{"formula": "CoSi(100) slab with one Zn atom substituted at the Si site 3.0 Å below its Co/Si-terminated surface", "xc": "RPBE on rescaled rev-vdW-DF2 geometries", "remark": "the same calculation in rev-vdW-DF2 missed its lab check on pure metals", "segregation energy (from the like site 4.4 Å deep, negative if this site is favored) [eV]": 0.02}
{"formula": "diamond (C)", "case": "O_C, charge -1, spin 1/2, about Cs symmetry, nucleus: C with 3 C at 1.47 to 1.49 Å, with the most spin", "xc": "DD-PBE0 on HSE06 geometries", "isotropic ¹³C hyperfine coupling a [MHz]": 150, "axial ¹³C hyperfine coupling b (A∥ = a + 2b) [MHz]": 60.2, "net spin on the atom (in its Voronoi cell) [electrons]": 0.502}
{"formula": "reaction CuCl* → Cu* + Cl* on Al-terminated θ-CuAl2(001) precovered with 6.8 CH3 per nm²", "case": "1.46 nm² cell", "xc": "harmonic transition-state theory on r²SCAN+rVV10//rev-vdW-DF2", "remark": "the same calculation in rev-vdW-DF2 missed its lab check on clean surfaces' barriers; the surface itself rearranges; the layer rearranges into a higher form than its reference, and a lower one may exist; an adsorbed state may be short-lived; the saddle has no imaginary mode on a rigid slab", "log10 of the forward rate constant in s⁻¹ (200 °C)": 7.2, "log10 of the forward rate constant in s⁻¹ (300 °C)": 8.0, "log10 of the forward rate constant in s⁻¹ (400 °C)": 8.6}
{"formula": "reaction SiH2Cl2* → SiHCl2* + H* on Ru/Si-terminated CsCl-type RuSi(110)", "xc": "harmonic transition-state theory on RPBE//rev-vdW-DF2", "remark": "it probably has a faster way to split", "log10 of the forward rate constant in s⁻¹ (200 °C)": 10.4, "log10 of the forward rate constant in s⁻¹ (300 °C)": 10.9, "log10 of the forward rate constant in s⁻¹ (400 °C)": 11.3, "log10 of the backward rate constant in s⁻¹ (300 °C, per site at unit coverages)": 10.1, "log10 of the reaction probability per collision from the gas (300 °C)": 0.0}
{"formula": "aluminum vacancy on the aluminum-terminated (112) face of Al4Ca (I4/mmm)", "case": "ideal cut, lowest-energy termination", "xc": "PBEsol + transition-state theory with r²SCAN vibrations", "remark": "the same calculation in r2SCAN missed its lab check on pure metals' adatoms; a lower path may exist", "log10 of the defect's own diffusion coefficient in cm²/s at 300 °C (across [-110])": -8.8, "log10 of the surface mass-transport diffusivity δD in cm³/s at 100 °C (across [-110], stoichiometric crystal)": -31.1, "log10 of the surface mass-transport diffusivity δD in cm³/s at 300 °C (across [-110], stoichiometric crystal)": -22.7, "log10 of the surface mass-transport diffusivity δD in cm³/s at 400 °C (across [-110], stoichiometric crystal)": -20.4}
{"formula": "SiCl4 at the OH-terminated 4H-SiC(0001) surface, one OH per topmost Si", "case": "coverage 1.02 per nm², intact", "xc": "HSE06-D3//r²SCAN+rVV10", "remark": "not checked against measurements; an idealized termination", "adsorption energy (negative if bound) [eV]": -0.44}
{"formula": "gaseous Si(CH2SiMe3)(OMe)3", "case": "name: trimethoxy(trimethylsilylmethyl)silane", "xc": "binary-encounter-Bethe (BEB) theory on Hartree-Fock orbitals with an ωB97M-V threshold", "remark": "not checked against measurements", "total electron-impact ionization cross section at 70 eV [Å²]": 29.0, "total electron-impact ionization cross section at 100 eV [Å²]": 28.6, "total electron-impact ionization cross section at 200 eV [Å²]": 23.1, "total electron-impact ionization cross section at 500 eV [Å²]": 13.7, "total electron-impact ionization cross section at 1000 eV [Å²]": 8.32}
{"formula": "Al2O3 on Si(001)", "case": "O atom (bonded to 1 Si at 1.69 Å and 2 Al at 1.83 to 1.90 Å; 1.0 Å into the amorphous Al2O3 from the interface) in a stack", "xc": "HSE06 ΔSCF", "remark": "atoms' shifts narrowly missed their lab check; one small model of the interface", "core-level O 1s binding-energy shift (relative to the mean line inside the amorphous Al2O3) [eV]": 0.80}